{"compound": "Si(111) covered by 1 ML Cl (one per top Si atom)", "system": "etch step Br2(g) → 2 Br (near the surface, with no covalent bond to it), with none of the surface's bonds parted (the first reaction of Br2 near the Si-Si back bond of (*Si)3SiCl), periodic surface cell, 1.15 nm² in area", "method": "HSE06-D3(BJ)//r²SCAN+rVV10 with a CCSD(T) cluster correction", "remark": "not checked against measurements", "ΔE_ads before reaction (negative if bound) [eV]": -0.24}
{"compound": "Sr/W co-substituted Pca2₁ HfO2 (Sr on 6.25% of cation sites, W on 6.25% of cation sites)", "system": "zero external stress, one special quasi-random Hf28Sr2W2O64 cell, domain-wall-free switching with interchange of the spacer and polar layers", "method": "HSE06 on r²SCAN+rVV10 geometries", "remark": "another path to the same state is lower", "calculated electronic band gap (at the transition state) [eV]": 4.3}
{"compound": "the reaction cyclo[C(CHCH)CHCHCHCH]* → cyclo[C(CHC)CHCHCHCH]* + H* on Al/Ru-terminated RuAl(110)", "method": "r²SCAN+rVV10//rev-vdW-DF2", "remark": "the same calculation in rev-vdW-DF2 missed its lab check; the slab's lower magnetic state isn't used", "forward barrier Ea,fwd, referenced to the adsorbed reactant [eV]": 0.51}
{"compound": "tetragonal Ti2N", "space_group": "P4_2/mnm, No. 136", "system": "Zn dissolved, chemical potentials bounded by the elemental phases or spontaneous vacancy formation, competing compounds not considered", "method": "PBEsol on r²SCAN geometries", "remark": "not checked against measurements", "equilibrium activation energy for diffusion by the interstitial mechanism, relative to its most stable site (Ti-rich limit) [eV]": 0.74, "equilibrium activation energy for diffusion by the interstitial mechanism, relative to its most stable site (N-rich limit) [eV]": 2.91}
{"compound": "short-circuited CoSi2(001)/Hf0.5Zr0.5O2(001)/CoSi2(001) capacitor with a ferroelectric Pca2_1 film and Si-terminated electrodes", "system": "8 cation planes thick, ordered alloy, fluorite-type CoSi2 strained to fit the film, abrupt single-domain model, polarization counted from cubic fluorite, with 1/2 N added for each outermost cation at its top interface, polarized away from the top interface", "method": "r²SCAN+rVV10", "remark": "not checked against measurements; the electrode is strained by up to 5.1%", "ΔΦBn (top interface, vs. stoichiometric interface) [eV]": -0.36}
{"compound": "a 6-atom Sn cluster on bare ZrN(100)", "system": "unreacted with the surface", "method": "RPBE", "remark": "the same calculation in r2SCAN+rVV10 missed its lab check; the program warned about an electronic state; the flat form isn't level", "flat-lying to heaped or upright conversion energy [eV]": 0.30}
{"compound": "borosilicate glass (Si30B8O72 model, Si:B = 15:4)", "system": "reaction Si-O + H2 → Si-H + H-O of one molecule with one Si-O bond, initial state with the molecule next to one representative site: d(Si–O) = 1.62 Å, ∠Si–O–Si = 136°, attacked Si neighbors 4 O, leaving O neighbors 2 Si", "method": "r²SCAN+rVV10", "remark": "the glass is a bond-switching model", "net Bader charge of the silicon atom under attack [e]": 3.27, "Bader charge q(O) of the leaving atom [e]": -1.63, "Bader charge on the attacking H atom of the molecule [e]": 0.02, "Bader charge q(H) of the transferred atom [e]": -0.01}
{"compound": "amorphous In-Ga-Zn oxide (In:Ga:Zn = 2:3:1)", "system": "O atom (bonded to 1 In, 1 Ga and 1 Zn; 2.60 Å from the defect) at interstitial H (charge +1; as a hydroxyl; nearest metals Ga at 2.6 Å, Ga at 2.6 Å, In at 2.7 Å, Zn at 2.8 Å and Ga at 2.8 Å)", "method": "r²SCAN", "remark": "not checked against measurements; a learned potential made the glass; includes a lasting rearrangement of the glass; without the cell's charged background, about 0.2 eV higher per unit of positive charge; with the core hole its sign may differ", "initial-state ΔBE(O 1s) vs. the O mean in the defect-free film [eV]": -0.07, "defect-induced initial-state shift in the O 1s binding energy of the same atom [eV]": -0.03}